First-principles data

a-InGaZnO$_4$ at a low density of 5.53 g/cm³, In atom (bonded to 5 O at 2.09 to 2.29 Å), pristine structure from quench run 1; r2SCAN with semicore states (remark: such values missed their lab check, which had only other elements; a learned potential made the glass; the sign means little, as η is near 1); ¹¹⁵In quadrupolar coupling constant C_Q -298 MHz
an extra Zn atom in amorphous Al2SiO5, charge +1, mean over cells' lowest sites; r2SCAN (remark: this method missed its lab check; a learned potential made the glass); shortest Zn–X distance (X = any atom) 2.01 Å
bare Mo(110), reaction Hf(OiPr)4 → C12H27HfO4* + H* (by C-H scission; Hf(OiPr)4 = tetraisopropoxohafnium), 1.54 nm² cell, gas at 10 Pa; transition-state theory on rev-vdW-DF2//r2SCAN+rVV10 (remark: this method missed its lab check on sticking probabilities; with estimated vibrations); log10 of the net rate per site in s⁻¹ at 150 °C, ignoring competing reactions 4.1; log10 of the net rate per site in s⁻¹ at 250 °C, ignoring competing reactions 4.1; log10 of the net rate per site in s⁻¹ at 350 °C, ignoring competing reactions 4.0; log10 of the net rate per site in s⁻¹ at 450 °C, ignoring competing reactions 4.0
lanthanum and tantalum co-doped tetragonal-phase Hf$_{0.5}$Zr$_{0.5}$O$_2$ (P42/nmc), at 12.5% and 12.5% of cation sites, respectively, fully relaxed Hf$_{12}$Zr$_{12}$La$_4$Ta$_4$O$_{64}$ supercell, one special quasi-random structure; HSE06 (remark: not checked against measurements; the tetragonal cell is distorted, and is tetragonal only on average); calculated VBM–CBM gap (counting any defect levels) 5.35 eV
α-quartz O$_2$Si (space group P3$_2$21), defect pair of an O self-interstitial and an interstitial H atom (O$_{i}$–H$_{i}$), M$_{tot}$ = 1 μ_B at q = 0, M$_{tot}$ = 0 μ_B at q = -1, metastable state at q = -1; r2SCAN (remark: such values missed their lab check); Franck–Condon energy E$_{FC}$ in final charge state 0, from the ground-state geometry of initial charge state -1 1.49 eV; Huang–Rhys factor in charge state 0, starting from the geometry of charge state -1 36; effective vibrational energy ħΩ of the charge 0 state along the 0/-1 configuration coordinate 35 meV; Franck–Condon energy E$_{FC}$ in final charge state -1, from the ground-state geometry of initial charge state 0 2.13 eV; Huang–Rhys factor in charge state -1, starting from the geometry of charge state 0 46; effective vibrational energy ħΩ of the charge -1 state along the 0/-1 configuration coordinate 41 meV
diamond cubic Si (space group Fd-3m), F on Si's site, charge +1, F relaxed off the site, no free-carrier scattering; r2SCAN + T-matrix and Boltzmann transport (remark: this method missed its lab check on dopants that give free carriers; rough, as an atom is too loosely held to be harmonic); defect concentration at which κ$_{latt}$(300 K) is 10% below its defect-free value 1e+18 cm^-3; defect concentration at which κ$_{latt}$(300 K) is 50% below its defect-free value 2.2e+19 cm^-3
O at the coincidence interface of Rh(111) with O-terminated α-quartz SiO2(0001), substituting for Rh on the interface plane, one solute atom per 0.81 nm², matched at 13:4 surface cells, rotated by 13.9°, SiO2 strained by -1.5% and -1.5%; r2SCAN (remark: not checked against measurements; an idealized interface, with no sites tried inside the SiO2; the solute relaxes over 1 Å off that site); solute binding energy relative to an interstitial site in bulk Rh, negative if bound -1.89 eV
L12 Ag$_3$Mg; RPBE (remark: not checked against measurements); product of bulk resistivity and electron mean free path, ρ₀λ, for constant mean free path 8.92 ×10⁻¹⁶ Ω m²